We ran DFT (PBEsol) on SnSi3 (P-4m2) (+3% strain along [100], no Poisson relaxation) and found that its ΔE vs. the undeformed cell is 8.832 meV per atom and its σ_uniaxial (tensile > 0) is 4.077 GPa.
When In4Se3S (R3m) (at 2 GPa) is calculated with PET-MAD-S 1.6+D3(BJ) (machine-learned potential), the lowest zone-centre optic mode frequency (negative when imaginary) is 25.48 cm^-1.
When Pt3In2Cu (P-3m1) is calculated with hybrid DFT (HSE06), the calculated E_gap is 0.00 eV.
When ZnAuHf (P-6m2) is calculated with DFT (PBEsol), the bulk modulus B is 144 GPa.